* clean germanium (100) with p(2×2) buckled dimers versus amorphous SiO<sub>2</sub> with OH groups at a density of 4.1 nm⁻², initial uptake of SnCl4 with no inhibitor, precursor pressure of 10 Pa: transition-state theory on rev-vdW-DF2//r²SCAN+rVV10 (no better than guessing on published processes) (remark: this method missed its lab check on sticking probabilities; first steps on ideal surfaces, not a film's selectivity; one patch of a glass that a learned potential made; the slab has a lower form; this approach missed its lab check on selectivity; uptake on SiO2 may be too low; uptake on bare Ge may be too high) common logarithm of the uptake rate on bare Ge normalized to that on SiO<sub>2</sub> at 250 °C 5.5, common logarithm of the uptake rate on bare Ge normalized to that on SiO<sub>2</sub> at 400 °C 5.2, common logarithm of the uptake rate on bare Ge normalized to that on SiO<sub>2</sub> at 550 °C 5.0